Calculated properties

* Cu (Fm-3m), Co-Mn pair (Co on Cu's site and Mn on Cu's site), 108-site supercell, 4.38 Å apart, on lattice sites 4.37 Å apart, sharing 2 host neighbours, parallel moments: PBEsol on rescaled r²SCAN geometries (remark: the same calculation in r2SCAN missed its lab check on indium's pairs in Cu and Ag) Eb (positive if bound) 0.051 eV
* one Si atom on free-standing pristine monolayer 1H-WS2: HSE06-D3(BJ) on r²SCAN+rVV10 geometries (remark: barely checked against measurements; a lower state that displaces an atom of the sheet isn't counted) Eb (most stable site, vs. free atom, positive when bound) 1.46 eV
* Ca/1T-PtS2 monolayer with one upper-face S monovacancy (one Ca atom, no substrate): HSE06+rVV10 on r²SCAN+rVV10 geometries (remark: the same calculation in r2SCAN+rVV10 missed its lab check) Eb at the lowest-energy site, relative to the free atom (positive = bound) 4.53 eV, relative energy of the permeation transition state (reference: isolated atom) -1.50 eV, most favourable site energy, adatom on the perfect sheet taken as zero -1.65 eV, energy relative to an adatom on the pristine sheet at the transition state for passing through 1.38 eV
* Ru (P63/mmc, #194), complex of an interstitial O atom and a substitutional S_Ru defect, 96-site cell, 2.07 Å separation, no common host neighbours, O with 3 Ru neighbours: PBEsol on rescaled r²SCAN geometries (remark: not checked against measurements; the interaction reaches far, so further shells and periodic images may matter) Eb (positive if bound) 1.344 eV
* one Sr atom on free-standing pristine monolayer GaSe: HSE06+rVV10 on r²SCAN+rVV10 geometries (remark: the same calculation in r2SCAN+rVV10 missed its lab check) Eb at the lowest-energy site, relative to the free atom (positive = bound) 1.55 eV, relative energy of the permeation transition state (reference: isolated atom) 0.52 eV
* one Cs atom on a free-standing 1H-NbS2 monolayer with a top-bottom S vacancy pair at the closest possible separation: r²SCAN+rVV10 on rev-vdW-DF2 geometries (remark: this method missed its lab check; noisy, as this method makes the sheet falsely magnetic; a lower state that displaces an atom of the sheet isn't counted) Eb at the lowest-energy site, relative to the free atom (positive = bound) 3.85 eV, most favourable site energy, adatom on the perfect sheet taken as zero 0.02 eV
* GaS monolayer, free-standing, with one top-side S point vacancy and one Sc atom: r²SCAN+rVV10 (remark: this method missed its lab check; a lower state that displaces an atom of the sheet isn't counted) Eb at the lowest-energy site, relative to the free atom (positive = bound) 3.82 eV, relative energy of the deepest site (zero: Sc atom in its bulk) 0.37 eV, most favourable site energy, adatom on the perfect sheet taken as zero -2.58 eV
* Ir (Fm-3m), O-S pair (O off-centre on a vacant Ir site and S off-centre on a vacant Ir site), 108-site supercell: DFT-r2SCAN (remark: this method missed its lab check on indium's pairs in Cu and Ag; may include binding to the vacancies beside the guests; the two sharing one site, which wasn't tried, may be lower) Eb of the most stable configuration found (Eb > 0 for attraction) 0.960 eV
* Co (Fm-3m), Mn-C pair (Mn on Co's site and interstitial C), 108-site supercell: DFT-r2SCAN (remark: not checked against measurements; r2SCAN overstates cobalt's moment) Eb of the most stable configuration found (Eb > 0 for attraction) 0.237 eV
* one Ca atom on free-standing monolayer 1H-WSe2 with two neighbouring Se vacancies in the upper face: HSE06+rVV10 on r²SCAN+rVV10 geometries (remark: the same calculation in r2SCAN+rVV10 missed its lab check) Eb at the lowest-energy site, relative to the free atom (positive = bound) 3.41 eV, relative energy of the permeation transition state (reference: isolated atom) 1.80 eV, most favourable site energy, adatom on the perfect sheet taken as zero -2.66 eV, energy relative to an adatom on the pristine sheet at the transition state for passing through 2.55 eV
* NiSi (nickel silicide) (Pnma, #62), pair of nitrogen atoms substituting for nickel in off-center positions, MnP type structure, 96-site supercell, 5.44 Å apart, on lattice sites 4.08 Å apart, sharing no host neighbours, each N beside 3 Si and 1 Ni: RPBE on rescaled r²SCAN geometries (remark: not checked against measurements; may include binding to the vacancy beside N; the interaction reaches far, so further shells and periodic images may matter) Eb (positive if bound) 0.113 eV
* Nb (Im-3m), Ta-O pair (Ta on Nb's site and interstitial O), 108-site supercell, 3.69 Å apart, sharing 2 host neighbours, O beside 6 Nb: DFT-r2SCAN (remark: not checked against measurements) Eb (positive if bound) 0.003 eV
* Rh (Fm-3m, #225), substitutional Ti-Ti pair on Rh sites, 108-site supercell, pair separation 2.89 Å, lattice-site separation 2.69 Å, 4 common host neighbors: PBEsol on rescaled r²SCAN geometries (remark: the same calculation in r2SCAN missed its lab check on indium's pairs in Cu and Ag; the interaction reaches far, so further shells and periodic images may matter) Eb (positive if bound) -0.372 eV
* Mo (Im-3m, #229), pair of boron and hydrogen interstitials, supercell of 108 sites, d(B–H) = 3.88 Å, no host neighbors in common, CN(B–Mo) = 6, CN(H–Mo) = 4: PBEsol on rescaled r²SCAN geometries (remark: not checked against measurements) Eb (positive if bound) 0.071 eV
* one Se atom on free-standing graphene with a divacancy whose 4 rim atoms each carry one H: HSE06-D3(BJ) on r²SCAN+rVV10 geometries (remark: barely checked against measurements; a lower state that displaces an atom of the sheet isn't counted) Eb (most stable site, vs. free atom, positive when bound) 1.14 eV
* single V atom on freestanding monolayer 1H-WS2 with one W and three adjacent S atoms removed from the upper face: HSE06+rVV10 on r²SCAN+rVV10 geometries (remark: the same calculation in r2SCAN+rVV10 missed its lab check) Eb at the lowest-energy site, relative to the free atom (positive = bound) 5.92 eV, most favourable site energy, adatom on the perfect sheet taken as zero -4.40 eV
* single Re atom on free-standing ML 1T-TiS2 with a top-bottom S vacancy pair at the shortest possible separation: rev-vdW-DF2 on r²SCAN+rVV10 geometries (remark: the same calculation in r2SCAN+rVV10 missed its lab check; includes a lasting relaxation of the sheet; the empty opening is metastable; a lower state that displaces an atom of the sheet isn't counted) Eb at the lowest-energy site, relative to the free atom (positive = bound) 5.69 eV, most favourable site energy, adatom on the perfect sheet taken as zero -0.41 eV
* h-BN monolayer (free-standing) with a four-atom hole from one N and its three neighbours, 6 rim atoms swapped for O, plus one S atom: HSE06-D3(BJ) on r²SCAN+rVV10 geometries (remark: barely checked against measurements) Eb (most stable site, vs. free atom, positive when bound) 0.21 eV, energy of the most stable site referenced to the pristine-sheet adatom 0.57 eV
* one Sc atom on free-standing graphene bearing a double vacancy with 4 rim substitutions alternating between N and O: r²SCAN+rVV10 (remark: this method missed its lab check) Eb at the lowest-energy site, relative to the free atom (positive = bound) 5.42 eV, relative energy of the permeation transition state (reference: isolated atom) -4.71 eV, relative energy of the deepest site (zero: Sc atom in its bulk) -1.22 eV, transition-state energy for passing through the sheet, relative to bulk Sc -0.52 eV, most favourable site energy, adatom on the perfect sheet taken as zero -3.86 eV, energy relative to an adatom on the pristine sheet at the transition state for passing through -3.16 eV
* Al (Fm-3m, #225), substitutional Mn-Mn pair on Al sites, supercell of 108 sites, pair 3.96 Å apart on sites 3.99 Å apart with 4 host neighbours in common, moments aligned parallel: PBEsol on rescaled r²SCAN geometries (remark: the same calculation in r2SCAN missed its lab check on indium's pairs in Cu and Ag; may not be converged with the k-mesh) Eb (positive if bound) 0.024 eV
* one Cl atom on suspended single-layer 1H-MoS2 with one upper-face S replaced by O: HSE06-D3(BJ) on r²SCAN+rVV10 geometries (remark: barely checked against measurements) Eb (most stable site, vs. free atom, positive when bound) 0.79 eV, E_ads(½ Cl2) at the deepest site 0.53 eV, energy of the most stable site referenced to the pristine-sheet adatom 0.01 eV
* RuAl (Pm-3m), N-N pair (interstitial N), CsCl type structure, 108-site supercell, 4.24 Å apart, sharing 1 host neighbour, each N beside 2 Al and 4 Ru: PBEsol on rescaled r²SCAN geometries (remark: not checked against measurements) Eb (positive if bound) -0.047 eV
* one tantalum atom on free-standing monolayer 1H-MoTe2 with oxygen in place of one tellurium of the upper face: r²SCAN+rVV10 (remark: this method missed its lab check) Eb at the lowest-energy site, relative to the free atom (positive = bound) 6.92 eV, relative energy of the deepest site (zero: Ta atom in its bulk) 1.38 eV, most favourable site energy, adatom on the perfect sheet taken as zero -4.48 eV
* lone lead (Pb) atom on free-standing monolayer h-BN with a six-atom vacancy cluster forming one ring: rev-vdW-DF2 on r²SCAN+rVV10 geometries (remark: the same calculation in r2SCAN+rVV10 missed its lab check) Eb at the lowest-energy site, relative to the free atom (positive = bound) 5.19 eV, relative energy of the permeation transition state (reference: isolated atom) -5.13 eV, most favourable site energy, adatom on the perfect sheet taken as zero -4.71 eV, energy relative to an adatom on the pristine sheet at the transition state for passing through -4.64 eV
* GaSe monolayer, free-standing, with one top-side Se point vacancy and one Pb atom: r²SCAN+rVV10 (remark: this method missed its lab check; may not be converged) Eb at the lowest-energy site, relative to the free atom (positive = bound) 2.70 eV, relative energy of the permeation transition state (reference: isolated atom) 0.05 eV, relative energy of the deepest site (zero: Pb atom in its bulk) 0.40 eV, transition-state energy for passing through the sheet, relative to bulk Pb 3.15 eV, most favourable site energy, adatom on the perfect sheet taken as zero -1.92 eV, energy relative to an adatom on the pristine sheet at the transition state for passing through 0.83 eV
* one magnesium atom on free-standing monolayer 1H-MoSe2 with oxygen in place of one selenium of the upper face: HSE06+rVV10 on r²SCAN+rVV10 geometries (remark: the same calculation in r2SCAN+rVV10 missed its lab check) Eb at the lowest-energy site, relative to the free atom (positive = bound) 1.11 eV, relative energy of the permeation transition state (reference: isolated atom) 2.54 eV, most favourable site energy, adatom on the perfect sheet taken as zero -0.72 eV, energy relative to an adatom on the pristine sheet at the transition state for passing through 2.93 eV
* NiAl (Pm-3m), H-O pair (interstitial H and O off-centre on a vacant Ni site), CsCl type structure, 108-site supercell, 2.47 Å apart, sharing 2 host neighbours, H beside 2 Ni and 2 Al, O beside 4 Al and 1 Ni: RPBE on rescaled r²SCAN geometries (remark: not checked against measurements; the lone H has another site of nearly the same energy; may include binding to the vacancy beside O) Eb (positive if bound) 0.101 eV
* one Sc atom on free-standing pristine monolayer InSe: RPBE on r²SCAN+rVV10 geometries (remark: the same calculation in r2SCAN+rVV10 missed its lab check; a lower state that displaces an atom of the sheet isn't counted) Eb at the lowest-energy site, relative to the free atom (positive = bound) 2.74 eV
* one N atom on free-standing graphene with a 21.8° tilt boundary of pentagons and heptagons: r²SCAN+rVV10 (remark: barely checked against measurements) Eb (most stable site, vs. free atom, positive when bound) 2.13 eV, E_ads(½ N2) at the deepest site 2.65 eV, energy of the most stable site referenced to the pristine-sheet adatom -1.67 eV
* one Nb atom on free-standing monolayer 1H-MoTe2 with one Te vacancy in the upper face: HSE06+rVV10 on r²SCAN+rVV10 geometries (remark: the same calculation in r2SCAN+rVV10 missed its lab check) Eb at the lowest-energy site, relative to the free atom (positive = bound) 6.57 eV, most favourable site energy, adatom on the perfect sheet taken as zero -4.26 eV
* one Zr atom on free-standing monolayer 1T-TiS2 with two S vacancies, one in each face and as close as they can be: rev-vdW-DF2 on r²SCAN+rVV10 geometries (remark: the same calculation in r2SCAN+rVV10 missed its lab check; the empty opening is metastable; at its deepest site the atom has taken the place of one Ti, which it pushed off; a lower state that displaces an atom of the sheet isn't counted) Eb at the lowest-energy site, relative to the free atom (positive = bound) 7.33 eV, most favourable site energy, adatom on the perfect sheet taken as zero -0.43 eV
* one Li atom on free-standing pristine monolayer 1H-MoS2, at 6% biaxial tension: HSE06+rVV10 on r²SCAN+rVV10 geometries (remark: the same calculation in r2SCAN+rVV10 missed its lab check) Eb at the lowest-energy site, relative to the free atom (positive = bound) 2.99 eV, relative energy of the permeation transition state (reference: isolated atom) -0.32 eV